Computed values

Q: What does PBEsol on rescaled r2SCAN geometries give for a free-standing 1.69 nm thick (111) film of PtAl [P213] (24 atomic layers, unlike faces with the top one Pt-terminated and cut 0.87 Å above the next Al layer, 300 K, current along [1-21]) (remark: not checked against measurements)?
A: The ballistic conductance per width (Fermi level shifted by -0.2 eV) is 4.55 G₀/nm, the ballistic conductance per width (Fermi level shifted by -0.1 eV) is 5.24 G₀/nm, the ballistic conductance per width (Fermi level shifted by +0.1 eV) is 4.05 G₀/nm and the ballistic conductance per width (Fermi level shifted by +0.2 eV) is 3.77 G₀/nm.

Q: What does RPBE on rescaled r2SCAN geometries give for a free-standing (110) slab, 1.13 nm thick, of copper dialuminide (CuAl2) [I4/mcm] (11 atomic layers, both faces Al-terminated and cut 0.77 Å above the next Cu layer, 300 K, current along [001]) (remark: not checked against measurements)?
A: The ballistic conductance per width is 13.1 G₀/nm, the ballistic conductance per cross-sectional area is 0.881 ×10¹⁵ S/m², the ratio to the bulk's ballistic conductance per area is 0.781 and the ratio to the bulk's conductivity (at the same constant relaxation time) is 0.679.

Task: estimate the DFT-r2SCAN result for a free-standing (110) slab, 2.35 nm thick, of niobium (Nb) [Im-3m] (10 atomic layers, 300 K, current along [001]) (remark: not checked against measurements).
Answer: ballistic conductance per width (Fermi level shifted by -0.2 eV) 54.2 G₀/nm, ballistic conductance per width (Fermi level shifted by -0.1 eV) 53.7 G₀/nm, ballistic conductance per width (Fermi level shifted by +0.1 eV) 48.5 G₀/nm and ballistic conductance per width (Fermi level shifted by +0.2 eV) 45.3 G₀/nm

Task: estimate the DFT-r2SCAN result for a free-standing 0.62 nm thick (010) film of TiSi2 [Fddd] (with a the shortest axis and c the longest, 9 atomic layers, both faces Si-terminated and cut 0.72 Å above the next Ti layer, with 4.9 Cl atoms/nm² adsorbed in an ordered layer on the top face, 300 K, current along [100]) (remark: not checked against measurements).
Answer: ballistic conductance per width (Fermi level shifted by -0.2 eV) 2.68 G₀/nm, ballistic conductance per width (Fermi level shifted by -0.1 eV) 2.67 G₀/nm, ballistic conductance per width (Fermi level shifted by +0.1 eV) 2.63 G₀/nm and ballistic conductance per width (Fermi level shifted by +0.2 eV) 3.31 G₀/nm

Task: estimate the DFT-PBEsol result for a free-standing 1.81 nm thick (111) film of Pt [Fm-3m] (8 atomic layers, 300 K, current along [1-21]) (remark: not checked against measurements).
Answer: ballistic conductance per width 42.3 G₀/nm, ballistic conductance per cross-sectional area 1.81 ×10¹⁵ S/m², ratio to the bulk's ballistic conductance per area 0.837 and ratio to the bulk's conductivity (at the same constant relaxation time) 0.699

Q: What does DFT-r2SCAN give for a free-standing (0001) slab, 1.71 nm thick, of ruthenium (Ru) [P63/mmc] (8 atomic layers, with 7.9 H atoms/nm² adsorbed in an ordered layer on the top face, 300 K, current along [1-100]) (remark: not checked against measurements)?
A: The ballistic conductance per width is 31.4 G₀/nm, the ballistic conductance per cross-sectional area is 1.43 ×10¹⁵ S/m², the ratio to the bulk's ballistic conductance per area is 1.01, the ratio to the bulk's conductivity (at the same constant relaxation time) is 0.811 and the ratio to the clean film's ballistic conductance (along the same crystal direction) is 0.953.

Task: estimate the PBEsol on rescaled r2SCAN geometries result for a free-standing (111) slab, 1.84 nm thick, of aluminum (Al) [Fm-3m] (8 atomic layers, 300 K, current along [1-21]) (remark: not checked against measurements).
Answer: ballistic conductance per width (Fermi level shifted by -0.2 eV) 29.6 G₀/nm, ballistic conductance per width (Fermi level shifted by -0.1 eV) 30.1 G₀/nm, ballistic conductance per width (Fermi level shifted by +0.1 eV) 29.6 G₀/nm and ballistic conductance per width (Fermi level shifted by +0.2 eV) 29.5 G₀/nm

Q: What does DFT-r2SCAN give for a free-standing 2.96 nm thick (110) film of IrAl [Pm-3m] (14 atomic layers, 300 K, current along [1-10]) (remark: not checked against measurements)?
A: The ballistic conductance per width (Fermi level shifted by -0.2 eV) is 10.6 G₀/nm, the ballistic conductance per width (Fermi level shifted by -0.1 eV) is 10.0 G₀/nm, the ballistic conductance per width (Fermi level shifted by +0.1 eV) is 9.60 G₀/nm and the ballistic conductance per width (Fermi level shifted by +0.2 eV) is 10.5 G₀/nm.

Q: What does PBEsol on rescaled r2SCAN geometries give for a free-standing (111) slab, 1.83 nm thick, of titanium nitride (TiN) [Fm-3m] (15 atomic layers, both faces Ti-terminated, 300 K, current along [10-1]) (remark: not checked against measurements)?
A: The ballistic conductance per width is 15.1 G₀/nm, the ballistic conductance per cross-sectional area is 0.641 ×10¹⁵ S/m², the ratio to the bulk's ballistic conductance per area is 0.505, the ratio to the bulk's conductivity (at the same constant relaxation time) is 0.265 and the share of the ballistic conductance in the majority spin channel is 42 %.

Q: What does DFT-r2SCAN give for a free-standing (110) slab, 0.4 nm thick, of rhodium metal (Rh) [Fm-3m] (3 atomic layers, 300 K, current along [001]) (remark: not checked against measurements; magnetic here, unlike the bulk, perhaps spuriously; functionals differ widely on its moments)?
A: The ballistic conductance per width (Fermi level shifted by -0.2 eV) is 7.32 G₀/nm, the ballistic conductance per width (Fermi level shifted by -0.1 eV) is 8.06 G₀/nm, the ballistic conductance per width (Fermi level shifted by +0.1 eV) is 7.71 G₀/nm and the ballistic conductance per width (Fermi level shifted by +0.2 eV) is 8.01 G₀/nm.

Task: estimate the RPBE on rescaled r2SCAN geometries result for a free-standing (111) slab, 0.73 nm thick, of molybdenum (Mo) [Im-3m] (8 atomic layers, with 5.8 N atoms/nm² adsorbed in an ordered layer on the top face, 300 K, current along [1-21]) (remark: not checked against measurements).
Answer: ballistic conductance per width 4.04 G₀/nm, ballistic conductance per cross-sectional area 0.427 ×10¹⁵ S/m², ratio to the bulk's ballistic conductance per area 0.353, ratio to the bulk's conductivity (at the same constant relaxation time) 0.114 and ratio to the clean film's ballistic conductance (along the same crystal direction) 0.561

Q: What does RPBE on rescaled r2SCAN geometries give for a free-standing 0.72 nm thick (100) film of Cu [Fm-3m] (4 atomic layers, with 7.8 N atoms/nm² adsorbed in an ordered layer on the top face, 300 K, current along [011]) (remark: not checked against measurements)?
A: The ballistic conductance per width is 4.62 G₀/nm, the ballistic conductance per cross-sectional area is 0.487 ×10¹⁵ S/m², the ratio to the bulk's ballistic conductance per area is 0.436, the ratio to the bulk's conductivity (at the same constant relaxation time) is 0.327 and the ratio to the clean film's ballistic conductance (along the same crystal direction) is 0.432.

Task: estimate the DFT-r2SCAN result for a free-standing (110) slab, 2.32 nm thick, of rhodium aluminide (RhAl) [Pm-3m] (11 atomic layers, 300 K, current along [001]) (remark: not checked against measurements).
Answer: ballistic conductance per width 15.3 G₀/nm, ballistic conductance per cross-sectional area 0.511 ×10¹⁵ S/m², ratio to the bulk's ballistic conductance per area 1.09 and ratio to the bulk's conductivity (at the same constant relaxation time) 0.920

Q: What does DFT-r2SCAN give for a free-standing (112) slab, 1.13 nm thick, of niobium arsenide (NbAs) [I41md] (10 atomic layers, unlike faces with the top one Nb-terminated, 300 K, current along [1-10]) (remark: not checked against measurements; magnetic here, unlike the bulk, perhaps spuriously; functionals differ widely on its moments; very sensitive to the Fermi level)?
A: The ballistic conductance per width (Fermi level shifted by -0.2 eV) is 2.14 G₀/nm, the ballistic conductance per width (Fermi level shifted by -0.1 eV) is 0.855 G₀/nm, the ballistic conductance per width (Fermi level shifted by +0.1 eV) is 1.47 G₀/nm and the ballistic conductance per width (Fermi level shifted by +0.2 eV) is 2.33 G₀/nm.

Q: What does RPBE on rescaled r2SCAN geometries give for a free-standing (100) slab, 3.08 nm thick, of iridium (Ir) [Fm-3m] (16 atomic layers, 300 K, current along [011]) (remark: not checked against measurements)?
A: The ballistic conductance per width (Fermi level shifted by -0.2 eV) is 63.8 G₀/nm, the ballistic conductance per width (Fermi level shifted by -0.1 eV) is 64.9 G₀/nm, the ballistic conductance per width (Fermi level shifted by +0.1 eV) is 68.3 G₀/nm and the ballistic conductance per width (Fermi level shifted by +0.2 eV) is 67.1 G₀/nm.

Q: What does PBEsol on rescaled r2SCAN geometries give for a free-standing (110) slab, 1.21 nm thick, of nickel monoaluminide (NiAl) [Pm-3m] (6 atomic layers, with 8.6 F atoms/nm² adsorbed in an ordered layer on the top face, 300 K, current along [001]) (remark: not checked against measurements)?
A: The ballistic conductance per width (Fermi level shifted by -0.2 eV) is 12.0 G₀/nm, the ballistic conductance per width (Fermi level shifted by -0.1 eV) is 13.2 G₀/nm, the ballistic conductance per width (Fermi level shifted by +0.1 eV) is 14.5 G₀/nm and the ballistic conductance per width (Fermi level shifted by +0.2 eV) is 14.3 G₀/nm.